Simulation summary

double perovskite MgLa2GeO6, Al dopant on a Ge site (AlGe), substitution level 1/4 by optB86b-vdW -> total magnetic moment per cell 0.991 μ_B, largest single-site spin moment (m_max) 0.054 μ_B
bismuth orthosilicate (space group I-43d), Zn dopant on a Bi site (ZnBi), substitution level 1/8 by r2SCAN+rVV10 -> total magnetic moment per cell 1 μ_B, largest single-site spin moment (m_max) 0.053 μ_B
CsMnBiCl6 (space group P312), neutral Cs self-interstitial (Cs(i)), 27-atom supercell by DFT (PBEsol) -> total magnetic moment per cell 14 μ_B, largest single-site spin moment (m_max) 4.361 μ_B
NaTaN2 (space group I-42d), neutral Na vacancy (VNa), 32-atom supercell by r2SCAN+D3(BJ)-ATM -> total magnetic moment per cell 1 μ_B, largest single-site spin moment (m_max) 0.142 μ_B
ordered Mg0.25Zn0.75O (space group Cc), Cu dopant on a Zn site (CuZn) (site 3 of 3), substitution level 1/12 by r2SCAN meta-GGA -> total magnetic moment per cell 1 μ_B, largest single-site spin moment (m_max) 0.671 μ_B
Ag4CdGe2S7 (space group Cc), Cl dopant on a S site (ClS) (site 6 of 7), substitution level 1/14 by DFT (PBEsol) (remark: doubtful: the moment doesn't fit the electron count, so bands are partly filled on this k-mesh) -> total magnetic moment per cell 0.889 μ_B, largest single-site spin moment (m_max) 0.163 μ_B
L10 manganese aluminum, Au dopant on a Mn site (AuMn), substitution level 1/16 by r2SCAN meta-GGA (remark: doubtful) -> total magnetic moment per cell 40.68 μ_B
Y3CoAlS7 (space group P6_3), neutral Y vacancy (VY), 24-atom supercell by DFT (PBEsol) (remark: doubtful: the moment doesn't fit the electron count, so bands are partly filled on this k-mesh) -> total magnetic moment per cell 0.517 μ_B, largest single-site spin moment (m_max) 0.137 μ_B
P4N3Cl11 (space group R3), Si substituting for N, 1 in 6 by DFT (PBEsol) -> total magnetic moment per cell 1 μ_B, largest single-site spin moment (m_max) 0.276 μ_B
W2VSnS8 (space group Imm2), neutral S vacancy (Vac(S)) (site 4 of 4), 24-atom supercell by r2SCAN+rVV10 -> total magnetic moment per cell 2.002 μ_B, largest single-site spin moment (m_max) 1.230 μ_B
CdCo2F6 (space group P-31m), Ga substituting for Co, 1 in 6 by r2SCAN+rVV10 -> total magnetic moment per cell 14.07 μ_B, largest single-site spin moment (m_max) 2.615 μ_B
Cd6S5Se (space group P1), As dopant on a S site (AsS) (site 2 of 3), substitution level 1/15 by DFT (PBEsol) (remark: doubtful) -> total magnetic moment per cell 0.237 μ_B, largest single-site spin moment (m_max) 0.063 μ_B
CsCdCl2Br (space group P4/mmm), Se dopant on a Cl site (SeCl), substitution level 1/12 by DFT (PBEsol) -> total magnetic moment per cell 1 μ_B, largest single-site spin moment (m_max) 0.568 μ_B
W2Mo2STe7 (space group P1), Bi dopant on a Te site (BiTe) (site 6 of 7), substitution level 1/14 by r2SCAN meta-GGA (remark: doubtful: the moment doesn't fit the electron count, so bands are partly filled on this k-mesh) -> total magnetic moment per cell 0.557 μ_B, largest single-site spin moment (m_max) 0.120 μ_B
wolframite-type gallium tantalate, Sr dopant on a Ta site (SrTa), substitution level 1/4 by r2SCAN meta-GGA -> total magnetic moment per cell 3 μ_B, largest single-site spin moment (m_max) 0.583 μ_B
TiSi4C5 (space group Cm), P dopant on a Si site (PSi) (site 4 of 4), substitution level 1/12 by DFT (PBEsol) (remark: doubtful) -> total magnetic moment per cell 0.140 μ_B, largest single-site spin moment (m_max) 0.021 μ_B